Computed values

PBEsol gives Ba2ZrTiO6 (P4/mmm) a formation energy per atom of -3.29 eV atom⁻¹.
r2SCAN gives sphalerite-type cadmium telluride a formation energy per atom of -0.56 eV atom⁻¹. When CdTe (F-43m) is measured, the formation enthalpy is -100 kJ/mol, or -0.518 eV/atom (zincblende).
TPSS predicts that NbCrP8 (C2) (remark: doubtful: it includes the strain energy of another functional's geometry) has a formation energy per atom of -0.28 eV atom⁻¹.
MACE-MPA-0 (machine-learned potential) gives orthorhombic molybdenum digermanide a formation energy per atom of -0.13 eV atom⁻¹.
PBE+U gives Zn2MnO4 (P4_122) a formation energy per atom of -1.82 eV atom⁻¹.
PBE+D3(BJ) gives Bi2SeTe2 (C2/m) a formation energy per atom of -0.21 eV atom⁻¹. When Bi2SeTe2 (R-3m) is measured, the formation enthalpy is -112 kJ/mol, or -0.232 eV/atom.
PBEsol predicts that Ba2Hf2Bi3Br3 (P-6m2) has a formation energy per atom of -0.99 eV atom⁻¹.
PBE predicts that Hf4TiO10 (C2/m) has a formation energy per atom of -3.37 eV atom⁻¹.
RPBE predicts that La2CuTiS6 (Fm-3m) (remark: doubtful: it includes the strain energy of another functional's geometry) has a formation energy per atom of -1.23 eV atom⁻¹.
r2SCAN predicts that La2TiScO6 (P4/mmm) (remark: doubtful: it includes the strain energy of another functional's geometry) has a formation energy per atom of -3.59 eV atom⁻¹.
PBE predicts that NdCo9Ge2 (I41/amd) has a formation energy per atom of -0.14 eV atom⁻¹.
PET-MAD-S 1.6 (machine-learned potential) predicts that GaAlAsSb (P3m1) has a formation energy per atom of -0.31 eV atom⁻¹.
PET-MAD-S 1.6+D3(BJ) (machine-learned potential) gives HgZn3Se2Te2 (Pmm2) a formation energy per atom of -0.56 eV atom⁻¹.
MACE-MPA-0 (machine-learned potential) gives a freestanding sheet of ZrSnSe4 a formation energy per atom of -0.81 eV atom⁻¹.
PET-MAD-S 1.6 (machine-learned potential) gives a freestanding sheet of GeSc2Se2Te2 (remark: doubtful: it includes the strain energy of another functional's geometry) a formation energy per atom of -1.22 eV atom⁻¹.
PBEsol predicts that CoMgCr4O8 (F-43m) (remark: not the ground state) has a formation energy per atom of -1.94 eV atom⁻¹.